First-principles data

compound; space group; theory; result
Co4Ga3Ta (001); I4/mmm; r²SCAN; work function 4.22 eV
MoSi2-type Ti2Zn; I4/mmm; PBEsol; resistivity at 300 K of a square wire 8 nm wide 56.0 μΩ cm
clinoenstatite-type magnesium metagermanate; -; Boltzmann equation in the hybrid HSE06; "share of the lattice thermal conductivity that is tunnelling between modes at 300 K by the Boltzmann equation in HSE06 4.85 %; ratio of the best direction's lattice thermal conductivity to the worst's at 300 K by the Boltzmann equation in HSE06 1.94; lattice thermal conductivity in its worst direction at 300 K by the Boltzmann equation in HSE06 8.00 W/(m K); mean width of the phonons, as a share of their frequency, at 300 K by the Boltzmann equation in HSE06 1.26 %; mean lattice thermal conductivity in HSE06 at 300 K 10.53 W/(m K)"
MgTh; Pm-3m; r²SCAN; "width of the hyperbolic range of photon energy 0.00 eV; chroma C* 1; lightness L* 87; redness a* 1; yellowness b* 0.0; least plasma energy over polarisations 3.76 eV"
FeSiB; C2/m; r²SCAN; net moment 0.00 μB per atom
Ge2Te3 (10-12); P-31m; r2SCAN+rVV10; surface energy 0.29 J/m²
CdGeIn2N4; Pmn21; r2SCAN+rVV10; energy of formation -0.15 eV per atom
NiPr2Sn6; Cmmm; r²SCAN; energy of formation -0.53 eV per atom